Relaxed structures from a DFT study of O on Sb's site at the Ga core of the 90° Shockley partial in GaSb (F-43m)

They can include metastable forms and reference structures, such as a clean host or a free molecule. Learned potentials proposed many of the starting structures, and made any amorphous part.

The host after the guest has left (288 Ga and 288 Sb atoms), relaxed in r2SCAN:
576
Lattice="21.2393 -21.3152 0.0118 23.7565 21.3152 -0.032 0 0 17.3492" pbc="T T T"
Sb 22.102 -18.204 0.011
Ga 24.569 -17.292 0.013
Sb 16.97 -14.647 0.014
Sb 24.472 -14.638 0.012
Ga 19.478 -13.754 0.016
Ga 26.93 -13.685 0.014
Sb 11.885 -11.09 0.026
Sb 19.446 -11.094 0.015
Sb 26.909 -11.049 0.007
Ga 21.953 -10.205 0.013
Sb 29.429 -7.557 0.001
Sb 21.992 -7.546 0.013
Ga 17 -6.662 0.008
Ga 31.923 -6.704 0.025
Ga 24.496 -6.646 0.01
Ga 9.399 -6.479 0.022
Sb 31.972 -4.052 0.022
Sb 17.132 -4.004 0.004
Sb 24.62 -3.987 0.008
Sb 9.431 -3.769 0.031
Ga 4.168 -3.085 0.02
Ga 19.674 -3.116 0.006
Ga 27.13 -3.092 0.001
Sb 20.025 -0.468 0
Ga 1.226 0.455 0.019
Sb 22.845 3.108 0.005
Sb 38.342 3.059 0.007
Sb 8.147 3.36 0.01
Ga 17.887 3.962 0.028
Ga 25.371 4.023 0.003
Ga 40.839 4.011 -0.009
Sb 18.021 6.614 0.026
Sb 33.094 6.61 0.028
Sb 25.503 6.683 0.006
Sb 10.62 6.822 0.003
Ga 20.508 7.526 0.01
Ga 35.624 7.529 -0.002
Ga 13.129 7.564 0.011
Ga 28.028 7.576 0.008
Sb 13.13 10.188 0.003
Sb 20.558 10.181 0.012
Sb 28.089 10.248 0.004
Ga 15.612 11.044 0.041
Ga 23.048 11.096 0
Ga 30.613 11.16 0.018
Sb 23.028 13.755 -0.005
Sb 30.634 13.849 0.001
Ga 18.061 14.568 -0.007
Ga 25.522 14.659 -0.009
Sb 25.427 17.318 -0.02
Ga 20.41 18.178 -0.014
Ga 12.055 -2.853 0.124
Sb 3.774 -0.43 0.073
Sb 15.395 3.081 0.085
Ga 33.066 3.916 0.073
Sb 15.591 13.679 0.078
Ga 34.472 -3.266 0.194
Ga 15.022 0.438 0.203
Ga 10.613 4.229 0.161
Sb 34.988 -0.685 0.698
Ga 12.834 -0.56 0.787
Sb 37.625 -0.661 1.919
Sb 31.107 -0.496 2.128
Ga 26.286 0.464 2.098
Ga 42.512 0.469 2.134
Ga 24.13 18.193 2.144
Sb 23.775 20.851 2.142
Sb 18.377 -18.198 2.179
Ga 20.863 -17.293 2.182
Sb 20.744 -14.642 2.181
Sb 28.154 -14.541 2.186
Ga 15.656 -13.804 2.183
Ga 23.234 -13.748 2.182
Sb 15.655 -11.12 2.18
Sb 23.199 -11.094 2.179
Sb 30.61 -11.041 2.178
Ga 33.126 -10.28 2.178
Ga 10.622 -10.155 2.196
Ga 18.18 -10.221 2.188
Ga 25.683 -10.184 2.184
Sb 33.119 -7.656 2.177
Sb 18.227 -7.55 2.194
Sb 10.658 -7.459 2.188
Sb 25.717 -7.536 2.179
Ga 13.238 -6.696 2.175
Ga 20.751 -6.662 2.186
Ga 28.214 -6.668 2.172
Sb 13.348 -4.065 2.15
Sb 20.883 -4 2.191
Sb 28.311 -4.012 2.171
Sb 5.518 -3.918 2.184
Ga 38.012 -3.275 2.171
Ga 30.806 -3.155 2.195
Ga 15.908 -3.119 2.19
Ga 23.405 -3.09 2.175
Ga 8.041 -2.946 2.187
Sb 16.43 -0.488 2.233
Sb 23.738 -0.441 2.153
Sb 7.786 -0.26 2.24
Ga 18.908 0.424 2.205
Ga 5.147 0.488 2.184
Sb 11.716 2.936 2.152
Sb 4.55 3.116 2.175
Sb 19.125 3.079 2.183
Sb 26.628 3.111 2.158
Ga 36.926 3.859 2.169
Ga 14.087 4.032 2.181
Ga 21.622 3.995 2.173
Ga 29.198 3.974 2.165
Ga 6.938 4.152 2.199
Sb 29.29 6.65 2.167
Sb 36.879 6.568 2.159
Sb 14.306 6.666 2.185
Sb 21.752 6.65 2.175
Ga 16.795 7.51 2.186
Ga 31.834 7.512 2.209
Ga 24.252 7.567 2.171
Ga 9.385 7.664 2.164
Sb 16.838 10.154 2.199
Sb 24.309 10.228 2.169
Sb 31.871 10.209 2.182
Ga 19.314 11.063 2.178
Ga 26.818 11.135 2.166
Sb 19.291 13.715 2.175
Sb 26.816 13.802 2.159
Ga 21.765 14.626 2.164
Ga 29.329 14.725 2.162
Sb 21.661 17.281 2.151
Ga 35.595 -6.817 2.286
Sb 34.28 3.012 2.295
Sb 35.568 -4.187 2.383
Ga 33.552 0.444 2.614
Sb 12.614 -0.414 3.65
Sb 41.22 -0.472 4.234
Ga 29.876 0.449 4.25
Ga 38.647 0.448 4.2
Ga 10.665 4.203 4.2
Sb 16.965 -14.661 4.348
Ga 19.475 -13.767 4.349
Ga 21.955 -10.214 4.349
Sb 21.998 -7.556 4.348
Ga 31.888 -6.847 4.347
Ga 24.496 -6.647 4.347
Sb 31.891 -4.23 4.34
Sb 24.619 -3.993 4.341
Sb 9.447 -3.766 4.343
Ga 4.143 -3.096 4.333
Ga 27.124 -3.106 4.339
Ga 12.138 -2.979 4.258
Sb 27.388 -0.45 4.31
Sb 3.796 -0.435 4.29
Ga 15.076 0.405 4.308
Ga 1.27 0.462 4.296
Sb 15.393 3.074 4.28
Sb 22.854 3.105 4.337
Sb 38.307 3.092 4.322
Sb 8.193 3.305 4.338
Ga 17.882 3.964 4.335
Ga 25.38 4.01 4.328
Ga 40.831 3.997 4.308
Sb 18.017 6.619 4.348
Sb 25.506 6.674 4.332
Sb 10.624 6.806 4.31
Ga 20.506 7.523 4.339
Ga 35.622 7.505 4.34
Ga 13.117 7.595 4.342
Ga 28.031 7.568 4.33
Sb 20.558 10.176 4.339
Sb 28.089 10.242 4.33
Ga 23.044 11.092 4.337
Ga 30.612 11.156 4.339
Sb 23.023 13.749 4.331
Sb 30.634 13.846 4.326
Ga 25.516 14.65 4.322
Sb 25.411 17.307 4.31
Ga 20.415 18.194 4.313
Sb 22.104 -18.206 4.35
Ga 24.57 -17.297 4.36
Sb 24.466 -14.646 4.352
Ga 26.928 -13.718 4.367
Sb 11.883 -11.111 4.359
Sb 19.449 -11.107 4.35
Sb 26.892 -11.083 4.358
Ga 14.415 -10.222 4.368
Ga 29.376 -10.222 4.358
Sb 14.459 -7.552 4.372
Sb 29.382 -7.597 4.352
Ga 16.988 -6.645 4.375
Ga 9.401 -6.478 4.354
Sb 39.224 -4.079 4.365
Sb 17.101 -3.977 4.4
Ga 19.656 -3.103 4.369
Sb 20.008 -0.455 4.418
Ga 22.548 0.453 4.36
Sb 30.425 3.067 4.363
Sb 33.084 6.594 4.41
Sb 13.122 10.218 4.352
Ga 15.62 11.025 4.374
Sb 15.61 13.652 4.414
Ga 18.059 14.588 4.352
Ga 34.301 -3.29 4.549
Ga 33.047 3.898 4.472
Ga 8.774 0.726 4.566
Sb 33.809 -0.696 5.069
Ga 11.058 0.655 5.541
Sb 31.161 -0.667 6.269
Sb 11.777 3.144 6.343
Sb 37.667 -0.51 6.435
Ga 42.487 0.45 6.401
Sb 23.794 20.863 6.422
Sb 18.342 -18.214 6.514
Ga 20.834 -17.312 6.515
Sb 20.729 -14.657 6.521
Sb 28.165 -14.588 6.536
Ga 15.706 -13.775 6.528
Ga 23.221 -13.762 6.521
Sb 15.69 -11.115 6.526
Sb 23.187 -11.107 6.522
Sb 30.621 -11.082 6.522
Ga 33.119 -10.26 6.535
Ga 10.624 -10.168 6.525
Ga 18.204 -10.216 6.523
Ga 25.669 -10.196 6.524
Sb 18.253 -7.556 6.525
Sb 25.7 -7.552 6.521
Sb 33.115 -7.632 6.542
Sb 10.64 -7.471 6.52
Ga 20.77 -6.665 6.52
Ga 28.197 -6.703 6.529
Ga 13.184 -6.576 6.515
Sb 28.265 -4.06 6.519
Sb 5.442 -3.994 6.499
Sb 20.906 -4.008 6.52
Sb 13.237 -3.889 6.514
Ga 30.755 -3.269 6.49
Ga 37.971 -3.176 6.515
Ga 23.423 -3.093 6.514
Ga 7.94 -3.037 6.474
Sb 7.343 -0.415 6.49
Sb 23.758 -0.446 6.519
Ga 4.858 0.462 6.517
Ga 26.263 0.483 6.5
Sb 4.569 3.122 6.51
Sb 19.1 3.082 6.506
Sb 26.604 3.127 6.51
Ga 14.268 3.982 6.468
Ga 21.613 3.983 6.501
Ga 29.157 4.01 6.502
Ga 37.029 3.984 6.531
Ga 7.004 4.093 6.523
Sb 14.315 6.636 6.489
Sb 21.743 6.644 6.507
Sb 29.272 6.674 6.51
Sb 36.943 6.652 6.508
Ga 16.801 7.51 6.518
Ga 24.247 7.546 6.501
Ga 31.81 7.548 6.545
Ga 9.402 7.604 6.496
Sb 16.839 10.153 6.54
Sb 24.297 10.206 6.503
Sb 31.858 10.229 6.517
Ga 19.322 11.048 6.509
Ga 26.804 11.099 6.499
Sb 19.304 13.695 6.504
Sb 26.782 13.762 6.492
Ga 21.768 14.636 6.497
Ga 29.289 14.66 6.487
Sb 21.665 17.295 6.486
Ga 24.137 18.202 6.477
Ga 35.602 -6.811 6.589
Ga 15.825 -3.031 6.561
Ga 18.661 0.439 6.551
Sb 34.51 3.058 6.642
Sb 35.575 -4.179 6.656
Sb 16.054 -0.367 6.652
Ga 35.24 0.487 6.953
Sb 11.07 -0.429 8.082
Ga 30.144 0.456 8.549
Ga 11.72 -3.011 8.56
Sb 41.392 -0.475 8.617
Sb 27.562 -0.447 8.6
Ga 8.601 0.449 8.627
Ga 38.906 0.428 8.554
Sb 8.24 3.121 8.648
Sb 30.464 3.099 8.643
Ga 10.672 4.061 8.563
Sb 10.641 6.691 8.635
Sb 22.093 -18.21 8.681
Ga 24.56 -17.299 8.675
Sb 16.97 -14.659 8.7
Sb 24.472 -14.645 8.687
Ga 19.476 -13.763 8.693
Ga 26.934 -13.699 8.684
Sb 11.88 -11.094 8.702
Sb 19.449 -11.104 8.695
Sb 26.913 -11.06 8.689
Ga 14.411 -10.21 8.683
Ga 21.953 -10.209 8.691
Ga 29.414 -10.216 8.699
Sb 21.999 -7.551 8.692
Sb 29.433 -7.568 8.698
Sb 14.458 -7.535 8.659
Ga 16.994 -6.655 8.683
Ga 31.926 -6.712 8.707
Ga 9.31 -6.623 8.688
Ga 24.497 -6.64 8.689
Sb 31.975 -4.058 8.701
Sb 39.218 -4.111 8.658
Sb 9.217 -3.958 8.672
Sb 17.119 -3.992 8.678
Sb 24.628 -3.983 8.686
Ga 4.146 -3.112 8.679
Ga 19.667 -3.108 8.681
Ga 27.136 -3.086 8.681
Sb 3.714 -0.463 8.694
Sb 19.998 -0.459 8.657
Ga 1.189 0.446 8.672
Ga 22.514 0.46 8.655
Sb 22.831 3.106 8.679
Sb 38.337 3.054 8.684
Sb 15.503 3.232 8.678
Ga 33.065 3.915 8.749
Ga 25.359 4.013 8.677
Ga 40.835 4 8.672
Ga 17.98 4.05 8.679
Sb 33.091 6.609 8.703
Sb 18.056 6.681 8.688
Sb 25.487 6.67 8.679
Ga 13.124 7.539 8.657
Ga 35.622 7.525 8.675
Ga 20.54 7.56 8.68
Ga 28.011 7.55 8.682
Sb 13.122 10.168 8.672
Sb 20.57 10.205 8.684
Sb 28.059 10.214 8.677
Ga 15.607 11.032 8.709
Ga 23.056 11.103 8.673
Ga 30.578 11.1 8.689
Sb 23.024 13.758 8.668
Sb 30.558 13.769 8.669
Ga 18.06 14.563 8.666
Ga 25.516 14.649 8.663
Sb 25.409 17.305 8.652
Ga 20.414 18.175 8.659
Sb 15.588 13.67 8.751
Ga 34.475 -3.27 8.872
Ga 14.988 0.659 8.927
Sb 34.991 -0.688 9.378
Ga 12.694 0.623 9.858
Sb 37.631 -0.669 10.596
Sb 13.238 -3.88 10.696
Sb 11.87 3.076 10.691
Sb 28.171 -14.608 10.83
Ga 13.188 -6.567 10.784
Sb 28.313 -4.007 10.85
Ga 38.012 -3.285 10.847
Ga 15.868 -3.053 10.822
Ga 23.407 -3.086 10.846
Sb 31.109 -0.495 10.802
Sb 23.741 -0.437 10.814
Ga 4.975 0.456 10.834
Ga 26.287 0.47 10.767
Ga 42.509 0.457 10.812
Sb 4.555 3.106 10.825
Sb 26.623 3.116 10.834
Ga 36.925 3.859 10.847
Ga 29.196 3.975 10.842
Ga 6.982 4.074 10.768
Ga 14.263 4.12 10.822
Sb 29.288 6.65 10.843
Sb 36.877 6.569 10.838
Ga 9.43 7.523 10.828
Ga 24.248 7.559 10.85
Sb 24.298 10.218 10.847
Ga 26.804 11.112 10.845
Sb 26.785 13.773 10.838
Ga 21.768 14.628 10.842
Ga 29.293 14.672 10.842
Sb 21.662 17.281 10.83
Ga 24.133 18.188 10.826
Sb 23.773 20.845 10.818
Sb 18.374 -18.21 10.857
Ga 20.857 -17.3 10.854
Sb 20.742 -14.649 10.856
Ga 15.652 -13.803 10.864
Ga 23.229 -13.752 10.851
Sb 15.652 -11.115 10.862
Sb 23.198 -11.098 10.854
Sb 30.634 -11.147 10.855
Ga 33.126 -10.312 10.855
Ga 10.622 -10.155 10.875
Ga 18.178 -10.223 10.859
Ga 25.679 -10.179 10.851
Sb 33.118 -7.682 10.855
Sb 18.228 -7.553 10.86
Sb 10.639 -7.456 10.859
Sb 25.718 -7.533 10.853
Ga 20.751 -6.663 10.856
Ga 28.214 -6.662 10.853
Sb 5.447 -3.982 10.866
Sb 20.888 -4.001 10.854
Ga 30.809 -3.153 10.871
Ga 7.955 -3.054 10.878
Sb 7.525 -0.404 10.873
Sb 16.412 -0.43 10.873
Ga 18.906 0.441 10.866
Sb 19.118 3.098 10.861
Ga 21.619 3.998 10.856
Sb 14.335 6.731 10.857
Sb 21.748 6.652 10.852
Ga 16.832 7.541 10.861
Ga 31.834 7.512 10.886
Sb 16.847 10.175 10.875
Sb 31.867 10.208 10.858
Ga 19.324 11.075 10.855
Sb 19.293 13.722 10.852
Ga 35.592 -6.833 10.962
Sb 34.279 3.013 10.972
Sb 35.568 -4.199 11.058
Ga 33.554 0.444 11.291
Sb 12.763 -0.443 12.363
Ga 12.108 -3.01 12.939
Sb 41.223 -0.477 12.918
Ga 38.65 0.445 12.877
Ga 29.876 0.453 12.922
Ga 10.627 3.928 12.921
Sb 22.106 -18.209 13.019
Ga 24.572 -17.298 13.013
Sb 16.965 -14.664 13.022
Sb 24.465 -14.649 13.017
Ga 19.475 -13.768 13.021
Ga 26.928 -13.726 12.993
Sb 11.883 -11.095 13.038
Sb 19.448 -11.108 13.022
Sb 26.896 -11.089 13.009
Ga 29.39 -10.253 13.007
Ga 14.399 -10.157 13.019
Ga 21.953 -10.214 13.02
Sb 21.995 -7.556 13.019
Sb 29.387 -7.62 13.014
Sb 14.424 -7.462 12.999
Ga 31.888 -6.854 13.019
Ga 16.978 -6.632 13.021
Ga 24.493 -6.645 13.018
Ga 9.399 -6.476 13.036
Sb 31.891 -4.236 13.013
Sb 39.221 -4.089 13.043
Sb 17.09 -3.967 13.015
Sb 24.618 -3.991 13.012
Sb 9.42 -3.753 13.031
Ga 4.141 -3.111 13.037
Ga 19.653 -3.099 13.018
Ga 27.121 -3.096 13.011
Sb 3.752 -0.454 12.997
Sb 27.386 -0.443 12.981
Ga 1.241 0.455 12.991
Ga 15.193 0.451 13.036
Ga 22.568 0.458 13.022
Sb 15.389 3.109 12.996
Sb 22.851 3.11 13.02
Sb 30.427 3.071 13.038
Sb 38.309 3.089 12.998
Sb 8.107 3.253 12.994
Ga 17.892 3.977 13.031
Ga 25.379 4.014 13.008
Ga 40.833 3.994 12.983
Sb 10.663 6.609 12.99
Sb 18.018 6.629 13.033
Sb 25.507 6.677 13.012
Ga 13.116 7.545 13.04
Ga 20.51 7.525 13.021
Ga 35.624 7.516 13.018
Ga 28.032 7.57 13.009
Sb 13.108 10.177 13.037
Sb 20.557 10.177 13.019
Sb 28.09 10.244 13.009
Ga 23.044 11.09 13.018
Ga 30.615 11.158 13.018
Sb 23.019 13.747 13.012
Sb 30.63 13.849 13.007
Ga 18.052 14.576 13.031
Ga 25.512 14.643 13.009
Sb 25.407 17.299 13
Ga 20.413 18.187 12.993
Sb 20.036 -0.455 13.061
Ga 8.47 0.651 13.096
Ga 33.049 3.904 13.147
Sb 33.087 6.603 13.088
Ga 15.609 11 13.057
Sb 15.602 13.632 13.093
Ga 34.3 -3.294 13.223
Sb 33.808 -0.699 13.744
Ga 10.786 0.409 13.759
Sb 31.157 -0.667 14.94
Sb 37.665 -0.511 15.11
Ga 42.489 0.449 15.089
Ga 9.417 7.562 15.136
Sb 23.798 20.864 15.127
Sb 18.35 -18.213 15.188
Ga 20.844 -17.31 15.189
Sb 20.731 -14.655 15.193
Sb 28.149 -14.538 15.18
Ga 15.703 -13.755 15.188
Ga 23.224 -13.762 15.19
Sb 15.681 -11.088 15.174
Sb 23.186 -11.106 15.192
Sb 30.629 -11.111 15.17
Ga 33.117 -10.264 15.212
Ga 18.2 -10.206 15.188
Ga 25.671 -10.203 15.182
Ga 10.631 -10.14 15.207
Sb 25.698 -7.556 15.187
Sb 33.113 -7.636 15.215
Sb 18.241 -7.545 15.182
Sb 10.661 -7.433 15.203
Ga 20.762 -6.661 15.186
Ga 28.194 -6.704 15.182
Ga 13.195 -6.517 15.19
Sb 28.261 -4.061 15.184
Sb 5.487 -3.966 15.2
Sb 20.896 -4.004 15.181
Sb 13.264 -3.819 15.229
Ga 30.751 -3.269 15.159
Ga 37.968 -3.177 15.19
Ga 15.869 -3.065 15.202
Ga 23.417 -3.093 15.183
Ga 7.996 -2.993 15.221
Sb 7.344 -0.377 15.245
Sb 23.76 -0.446 15.192
Ga 18.755 0.436 15.213
Ga 4.847 0.468 15.203
Ga 26.265 0.486 15.174
Sb 4.55 3.127 15.177
Sb 19.095 3.082 15.201
Sb 26.61 3.131 15.185
Ga 14.257 3.931 15.227
Ga 21.609 3.989 15.188
Ga 29.161 4.016 15.178
Ga 37.032 3.987 15.204
Ga 6.952 4.164 15.177
Sb 14.3 6.6 15.201
Sb 21.745 6.646 15.189
Sb 29.279 6.682 15.187
Sb 36.946 6.656 15.181
Ga 16.79 7.486 15.211
Ga 24.251 7.552 15.182
Ga 31.816 7.562 15.223
Sb 16.831 10.135 15.225
Sb 24.305 10.213 15.183
Sb 31.868 10.248 15.197
Ga 19.314 11.037 15.189
Ga 26.814 11.113 15.18
Sb 19.299 13.686 15.184
Sb 26.801 13.776 15.175
Ga 21.763 14.632 15.177
Ga 29.312 14.686 15.178
Sb 21.663 17.292 15.167
Ga 24.135 18.202 15.163
Ga 35.6 -6.814 15.264
Sb 35.573 -4.182 15.33
Sb 16.196 -0.421 15.306
Sb 34.512 3.061 15.315
Sb 11.697 3.203 15.291
Ga 35.238 0.489 15.624
Sb 11.133 0.556 16.364
Ga 38.903 0.433 17.228
Ga 30.141 0.454 17.223
Ga 14.418 -10.208 17.344
Ga 29.408 -10.201 17.337
Sb 14.464 -7.539 17.324
Sb 39.216 -4.107 17.334
Sb 27.557 -0.451 17.275
Sb 41.386 -0.472 17.297
Ga 22.532 0.459 17.337
Ga 8.614 0.777 17.26
Sb 30.466 3.098 17.316
